DFT results

Calculations on ZnInTe2Br (I-42d) with r²SCAN+rVV10 yield a net magnetic moment of 0.00 μB per atom.
Calculations on sodium zinc nitride (NaZnN) (Pmn2_1) with r²SCANh yield a net magnetic moment of 0.00 μB per atom.
Calculations on cesium lead lanthanum sulfide (Cs2PbLa2S5) (R3m) with r²SCAN+rVV10 yield a net magnetic moment of 0.00 μB per atom.
With r²SCAN+rVV10, we obtain for Rb3As7 (P1) a net magnetic moment of 0.00 μB per atom.
Calculations on lithium mercury tin selenide (Li2HgSnSe4) (I-42m) with r²SCAN+rVV10 yield a net magnetic moment of 0.00 μB per atom.
With PBE, we obtain for yttrium beryllium boride (Y3BeB5) (P-62m) a net magnetic moment of 0.00 μB per atom.
Calculations on copper iron oxide (Cu2FeO3) (Cmc2_1) with r2SCAN yield a net magnetic moment of 0.00 μB per atom.
Calculations on scandium beryllium aluminum silicide (Sc3BeAl3Si2) (P-62m) with r2SCAN yield a net magnetic moment of 0.00 μB per atom.
Calculations on ilmenite-type sodium manganese trichloride with r²SCAN+U+rVV10 (remark: the magnetic order is undecided) yield a net magnetic moment of 0.00 μB per atom.
With r2SCAN, we obtain for titanium iridium nitride (Ti3IrN) (Pm-3m) a net magnetic moment of 0.00 μB per atom.
Calculations on lithium barium iron selenide (LiBaFeSe3) (C2/m) with HSE06 yield a net magnetic moment of 0.00 μB per atom.
With PBE, we obtain for VNiAs (Pnma) a net magnetic moment of 0.00 μB per atom.
Calculations on Bi2TaO5F (Pc) with r2SCAN yield a net magnetic moment of 0.00 μB per atom.
With r2SCAN, we obtain for intermetallic SrAu2In2 (Pnma) a net magnetic moment of 0.00 μB per atom.
With r2SCAN, we obtain for Cs2Co2O5 (Cmce) a net magnetic moment of 0.00 μB per atom.
Calculations on Li2Ta2Se3S (P3m1) with r2SCAN yield a net magnetic moment of 0.00 μB per atom.
With r2SCAN, we obtain for zirconium platinum germanide (Zr3Pt4Ge4) (Immm) a net magnetic moment of 0.00 μB per atom.
With r2SCAN, we obtain for rubidium cadmium palladium oxide (RbCd3PdO5) (P2/m) a net magnetic moment of 0.00 μB per atom.
With r²SCAN+U, we obtain for calcium cobalt manganese oxide (CaCo2MnO6) (Cmcm) (remark: the magnetic order is undecided) a net magnetic moment of 0.30 μB per atom.
Calculations on Sr2Bi2Te5 (P-3m1) with r²SCAN+rVV10 yield a net magnetic moment of 0.00 μB per atom.
Calculations on Fe5(OH)3F7 (P1) with r²SCAN+U yield a net magnetic moment of 0.22 μB per atom.
With r²SCAN+rVV10, we obtain for Cs2Sn2Se2S3 (C2/c) a net magnetic moment of 0.00 μB per atom.
Calculations on thorium manganese phosphide (ThMn2P2) (I4/mmm) with r2SCAN yield a net magnetic moment of 0.00 μB per atom.
Calculations on Ti2N2IF (C2/c) with r²SCAN+rVV10 yield a net magnetic moment of 0.00 μB per atom.
Calculations on manganese titanium sulfide (Mn2TiS6) (P-3m1) with r²SCAN+rVV10 (remark: the magnetic order is undecided) yield a net magnetic moment of 0.67 μB per atom.
Calculations on lanthanum aluminum silicide (LaAlSi2) (P-3m1) with r2SCAN yield a net magnetic moment of 0.00 μB per atom.
With r²SCAN+rVV10, we obtain for KAgHg(CN)3 (C2/m) a net magnetic moment of 0.00 μB per atom.
Calculations on Cs2SiAs2 (Ibam) with r²SCAN+rVV10 yield a net magnetic moment of 0.00 μB per atom.
With PBE, we obtain for TbB4 (P4/mbm) (remark: 4f moments left out) a net magnetic moment of 0.00 μB per atom.
Calculations on Li2Pt (P6/mmm) with HSE06 yield a net magnetic moment of 0.00 μB per atom.
With r2SCAN, we obtain for calcium europium telluride (CaEu2Te3) (P6_322) (remark: the magnetic order is undecided) a net magnetic moment of 2.33 μB per atom.
With r2SCAN, we obtain for gadolinium cobalt nickel boride (GdCoNi3B) (Cmmm) (remark: the magnetic order is undecided) a net magnetic moment of 0.00 μB per atom.